First-principles data

| compound | space group | case | functional | remark | result | measured |
|---|---|---|---|---|---|---|
| KAcPb2 | Fm-3m | (110) surface | r²SCAN+rVV10 | - | surface formation energy 0.47 J/m^2 | - |
| Zr5Sn4 | P63/mcm | (11-22) surface | r2SCAN | - | workfunction 4.09 eV | - |
| NC-terminated Si-face 3C-SiC(111) under −3% strain | - | - | Our DFT code (LDA) | counted from the hydrogen-terminated face | change in surface stress -2.42 N/m | - |
| trigonal CoNiO6Sr2 | P-3m1 | - | r²SCAN+U | - | atomic volume 11.9 Å³ per atom | - |
| YI3 | R-3 | (01-15) surface | r²SCAN+D4 | - | surface formation energy 0.19 J/m^2 | - |
| (CdTe)_(1−x)(MgTe)_x with x = 25% (Cu doping 10^16.7 cm⁻³, O co-doping 10^17.4 cm⁻³, growth temp. 700 °C, anion share 0) | - | - | VASP (PBEsol) | - | acceptor level EA 0.150 eV | - |
| TiPd2Al7 | I4/mmm | - | r2SCAN | - | atomic volume 16.5 Å³ per atom | - |
| gamma-GaSe(0001) surface | - | - | HSE06, with the vacuum from r²SCAN+rVV10 | - | IP (HSE06) 5.33 eV; EA (HSE06, most stable surface) 3.60 eV | GaSe (phase not stated): ionisation energy = 5.4 eV, electron affinity = 3.35 eV |
| monoclinic Ir2Ni2Re | C2/m | - | r2SCAN | - | net magnetization 0.00 μ_B/atom | - |
| trigonal CuGaI2 | P3m1 | - | HSE06+D3 | - | enthalpy of formation -0.24 eV per atom | - |
| cubic Al7As8Cu(211) surface | F-43m | - | r2SCAN | - | surface formation energy 0.90 J/m^2 | - |
| cubic Al2HgS4 | Fd-3m | hydrogen at an interstitial site (H_i) | the study of a defect (r²SCAN, against HSE06's band edges) | - | E_form (mid-gap Fermi level, growth conditions favoring the defect) 1.26 eV | - |
| monoclinic CaF4Mg | C2/c | - | r2SCAN | - | calculated E_gap 7.91 eV | - |
| pyrochlore Hf2La2O7 | Fd-3m | - | r2SCAN | - | enthalpy of formation -3.85 eV per atom | - |
| tetragonal Mo5Sb2Si(211) surface | I4/mcm | - | r2SCAN | - | surface formation energy 1.13 J/m^2 | - |
| cubic F6Hg4S | Fd-3m | - | r2SCAN | - | atomic volume 16.9 Å³ per atom | - |